First-principles data

compound  symmetry  method  density of states within about 0.2 eV of the Fermi level [states/eV per atom]
GeHf5Ni4  P4/mmm  DFT-r2SCAN  0.757
CGeLaSiW2  P4mm  WC  0.430
Ca4MgSr  P4/mmm  PBEsol+SOC  1.156
Au3CuIn3Ni3  P3m1  DFT-PBEsol  0.462